DFT results

We ran PET-OMAD-S (machine-learned potential) on ZrNbAs (I4/mmm, no. 139) (+1.6% biaxial strain in (001), no Poisson relaxation) (remark: without LO-TO splitting) and found that its highest zone-center phonon is 236 cm-1. We ran LDA on Pt2SeS (Fmmm) (-1.5% uniaxial strain along [100]) and found that its energy relative to the unstrained cell is 1.953 meV/atom and its uniaxial stress, positive in tension is -1.982 GPa. We ran PET-OMat-S (machine-learned potential) on NiAlSb (F-43m, no. 216) and found that its volume is 17.7 Å³/atom. We ran GGA-PBEsol on Mg2PtZn (P4/mmm) and found that its resistivity times mean free path, ρλ (mean over directions) is 9.360 10⁻¹⁶ Ω m², its resistivity times mean free path, ρλ (in the basal plane) is 9.157 10⁻¹⁶ Ω m², its resistivity times mean free path, ρλ (along c) is 9.794 10⁻¹⁶ Ω m², its Poisson's ratio (Hill average) is 0.343, its longitudinal speed of sound in a polycrystal is 4.145 km/s and its transverse speed of sound in a polycrystal is 2.028 km/s. We ran HSE on Ca$_2$MoO$_5$ (C2, no. 5) and found that its calculated smallest direct gap is 4.574 eV. We ran vdW-DF3-opt2 on YScPd$_2$ (Fm-3m, no. 225) and found that its volume is 19.4 Å³/atom. We ran GGA-PBEsol on Cd3ZnS3Te (P3m1) (-3% biaxial strain in the (0001) plane) (remark: without LO-TO splitting) and found that its highest zone-center phonon is 325 cm-1. When Pb2MgSn2S5 (R-3m) (on the lattice of Pb2CdSn2S5) is calculated with HISS, the calculated band gap is 0.62 eV. We ran PBEsol+SOC on Pd$_3$Al (Pm-3m, no. 221) (in the Pd$_3$In lattice) and found that its density of states within about 0.2 eV of the Fermi level is 0.876 states/eV per atom and its mean Fermi velocity is 3.147 10⁵ m/s. We ran SG4 on Cd$_3$Zn$_2$S$_4$Se (R3m, no. 160) and found that its formation energy is -0.58 eV/atom. When Hf$_2$ZrRh$_6$Ga$_3$ (Immm, no. 71) is calculated with SG4, the density of states within about 0.4 eV of the Fermi level is 0.296 states/eV per atom and the energy of mixing from HfRh2Ga and ZrRh2Ga in the I4/mmm structure is -0.193 meV/atom. When Mg$_2$Y$_3$Hf (P4/mmm, no. 123) is calculated with r²SCAN, the lowest optical phonon at the zone centre (negative if imaginary) is 66.36 cm⁻¹. When Rb$_4$Pd$_2$As$_3$P (Pm, no. 6) is calculated with r²SCAN (remark: doubtful), the static dielectric constant is 11.0. We ran r²SCAN on In$_2$GaAlSb$_4$ (I-4, no. 82) and found that its density is 5.277 g/cm³, its mean distance to the nearest neighbour is 2.708 Å, its lattice constant a is 6.359 Å, its lattice constant c is 12.66 Å and its mean distance from the Sb site to its 4 nearest neighbours is 2.752 Å. When GeSi5C6 (P3m1) is calculated with rev-vdW-DF2 (remark: doubtful: it includes the strain energy of another functional's geometry), the formation energy is -0.17 eV/atom. When LaY$_2$Cd$_3$ (P-3m1, no. 164) is calculated with LDA (remark: doubtful: it includes the strain energy of another functional's geometry), the formation energy is -0.34 eV/atom. We ran GGA-PBEsol on CaPdO$_3$ (Cmcm, no. 63) (remark: doubtful: two programs disagree under PBEsol; without LO-TO splitting) and found that its highest zone-center phonon is 622 cm-1. We ran LDA on Ga5AlSb6 (R3) and found that its calculated band gap is 0.00 eV. We ran PET-OMat-S+D3(BJ) (machine-learned potential) on Al$_3$As$_2$Sb (I-4m2, no. 119) (remark: without LO-TO splitting) and found that its highest zone-center phonon is 373 cm-1. We ran r²SCAN on TaTiZnGa (I-4m2, no. 119) and found that its formation energy is -0.28 eV/atom. When RbSnInBr$_4$Cl$_2$ (C2, no. 5) (under biaxial strain of -2.4% in the (001) plane) is calculated with r²SCAN+D3(BJ), the energy relative to the unstrained cell is 3.152 meV/atom and the mean in-plane stress, positive in tension is -0.562 GPa. When PtNiO$_4$ (P2/m, no. 10) is calculated with PBEsol+DMFT, the largest lasting moment of a d shell in the paramagnet is 0.077 μB and the largest instantaneous moment of a d shell is 1.217 μB. We ran AM05 on MgCdZnTe3 (R3m) and found that its formation energy is -0.52 eV/atom. When VCoSi (F-43m, no. 216) is calculated with AM05 (remark: without LO-TO splitting), the highest zone-center phonon is 377 cm-1.